Formula	Space group	System	Method	Remark	Result
amorphous Si3N4 with surface densities of 4.3 NH2 and 4.3 NH per nm²	-	MoCl5 adsorbed on a full inhibitor layer of acetic acid (bound by AcOH + NH2* → C2H3O2* + NH3; 4.3 per nm²), less one molecule per cell,, 1.16 nm² periodic slab, gas held at 10 Pa	transition-state theory on r2SCAN+rVV10	not checked against measurements; one patch of a glass that a learned potential made; the slab has a lower form; with estimated vibrations	log10 of the equilibrium fractional coverage by the intact molecule, ignoring reactions (400 °C) -5.5
gas-phase ion-pair formation e⁻ + Zr(NMe2)(OH) → Zr(NMe2)⁺ (rearranged) + OH⁻ + e⁻	-	-	CCSD(T)//ωB97X-D3(BJ)	not checked against measurements; a ground state's spin is unsure	thermochemical threshold energy at 0 K 9.50 eV
the reaction CH2OH* → CHOH* + H* on Ir(211)	-	-	RPBE//rev-vdW-DF2	not checked against measurements	reaction energy (each species adsorbed separately) -0.57 eV
amorphous Al2O3 on the (11-20) surface of ZnO	-	O atom (bonded to 3 Al at 1.78 to 1.88 Å; 5.8 Å into the amorphous Al2O3 from the interface) in a stack	r2SCAN ΔSCF on HSE06 geometries	atoms' shifts narrowly missed their lab check; one small model of the interface; includes this model's interface dipole	core-level O 1s binding-energy shift (relative to the mean line inside the ZnO) 0.52 eV
Cs2AgAuCl6	Fm-3m	r2SCAN structure	HSE06 + Boltzmann transport with a constant mean free path	the same calculation in r2SCAN missed its lab check; without dispersion, so weakly bound layers or chains may lie too far apart; the mean Hall coefficient's sign depends on the scattering that is assumed	ordinary weak-field Hall coefficient at 295 K (negative if electron-like) -5.63 ×10⁻¹⁰ m³/C
the gas-phase dissociative ionization e⁻ + Zn(CH2SiMe3)Cl → ZnCl + CH2SiMe3⁺ (rearranged) + 2 e⁻	-	-	ωB97M-V//ωB97X-D3(BJ)	not checked against measurements	thermochemical threshold energy at 0 K 9.60 eV
InGaZnO4	#10	complex formed by a Ga-on-Zn antisite defect and interstitial O, Ga and Zn ordered in rows, charge -1, on the O site with 2 Ga at 1.89 to 1.90 Å and 2 Zn at 1.99 to 2.34 Å, atom: O with 2 Ga at 1.79 to 1.82 Å and 1 Zn at 1.99 Å, part of the defect	PBEsol ΔSCF on r2SCAN geometries	such values missed their lab check	core-level O 1s binding-energy shift (relative to the mean over O's sites in the perfect crystal) -1.65 eV
atomic hydrogen incorporated interstitially just below the Al-terminated (100) facet of RuAl	-	7 H adatoms per cell (9.8 nm⁻²), the most weakly bound one moved to its preferred subsurface site no deeper than 2.15 Å while the rest remain adsorbed	r2SCAN+rVV10 on rescaled rev-vdW-DF2 geometries	the same calculation in rev-vdW-DF2 missed its lab check on pure metals	energy relative to H on the surface 0.87 eV
the aqueous cleavage of the Si-N bond of Si(NH2)F2-NH2 (a cluster model of silicon nitride) by HF with H3O⁺	-	3 further explicit waters, etchant at 1 mol/L, its parts already together, an alternative to the lowest path found, associative path	PBE0-D3(BJ)/SMD//B3LYP-D4	this method missed its lab check; rough, as a constrained structure stands in for a saddle; ωB97M-V's Si-N barriers are far below those from measured etch rates	Gibbs energy barrier at 25 °C (largest rise from the reactants or any minimum reached first) 74.0 kJ/mol
Si–Si bond rupture in aqueous medium with HF2⁻ as the etching species (silicon represented by the cluster Si(SiH3)F2–SiH3)	-	3 additional explicit water molecules, 1 M etchant, associative mechanism	ωB97M-V/SMD//B3LYP-D4	this method missed its lab check	Gibbs energy of the reactant complex relative to the separated reactants (25 °C) 14.7 kJ/mol; Gibbs energy of the first intermediate relative to the separated reactants (adduct, 25 °C) -2.7 kJ/mol; Gibbs energy of the second transition state relative to the separated reactants (Si-F forms and H transfer, 25 °C) 29.3 kJ/mol; Gibbs energy of the second intermediate relative to the separated reactants (adduct, 25 °C) 19.8 kJ/mol; Gibbs energy of the third transition state relative to the separated reactants (Si-Si breaks, 25 °C) 53.5 kJ/mol; Gibbs energy of the third intermediate relative to the separated reactants (with the bond broken and a new group on the center, 25 °C) 23.6 kJ/mol
gaseous [Y(NEtMe)3]2	-	-	PBE0-D3(BJ)	-	dipole moment 0.28 D; HOMO energy -5.16 eV; calculated HOMO-LUMO gap 4.72 eV; zero-point energy 1720.2 kJ/mol; standard entropy at 298 K 1002 J/(mol K); harmonic wavenumber of the strongest infrared band 2929 cm-1
isolated neutral H–Zr atom pair	-	minimum-energy electronic state among those found	scalar-relativistic r2SCAN	-	energy of the next electron configuration found above the lowest (0.6 Å apart) 0.32 eV; energy of the next electron configuration found above the lowest (0.7 Å apart) 0.10 eV; energy of the next electron configuration found above the lowest (0.8 Å apart) 0.06 eV; energy of the next electron configuration found above the lowest (0.9 Å apart) 0.14 eV; energy of the next electron configuration found above the lowest (1 Å apart) 0.11 eV; energy of the next electron configuration found above the lowest (1.1 Å apart) 0.04 eV
amorphous In-Ga-Zn oxide (In:Ga:Zn = 2:2:1)	-	O atom (bonded to 2 In, 1 Ga and 1 Zn at 1.92 to 2.28 Å), defect-free, quenched sample 1	LAK on r2SCAN geometries	such values missed their lab check; a learned potential made the glass	quadrupole coupling C_Q of ¹⁷O 3.59 MHz
CdS	P63mc	Mn on Cd's site at the I2 stacking fault on (0001), charge 0	r²SCAN	not checked against measurements	segregation energy (on the site nearest the fault plane, negative if bound) 0.003 eV; segregation energy (on the lowest site near the fault, negative if bound) 0.002 eV; change in the fault energy per 1% of sites (estimated for a dilute random solution) 0.0 mJ/m²
amorphous SiO2 surface bearing 4.1 OH groups per nm²	-	MoCl5 adsorbed on a full inhibitor layer of ethanol (bound by EtOH + OH* → C2H5O* + H2O; 3.4 per nm²), surface cell area 1.45 nm²	transition-state theory on HSE06-D3(BJ)//r2SCAN+rVV10	not checked against measurements; one patch of a glass that a learned potential made; the slab has a lower form; with estimated vibrations	Arrhenius activation energy of molecular desorption (400 °C) 0.67 eV; log10 of the rate constant of molecular desorption in s⁻¹ (250 °C) 10.1; log10 of the rate constant of molecular desorption in s⁻¹ (400 °C) 11.6; log10 of the rate constant of molecular desorption in s⁻¹ (550 °C) 12.4
decomposition of adsorbed Al(acac)I into adsorbed AlI and adsorbed acetylacetonate on CoAl(110) with Al/Co termination	-	acac: acetylacetonate	harmonic transition-state theory on rev-vdW-DF2	this method missed its lab check on barriers; the saddle has no imaginary mode on a rigid slab; DFT didn't follow the whole path	log10 of the backward rate constant in s⁻¹ (300 °C, per site at unit coverages) 10.4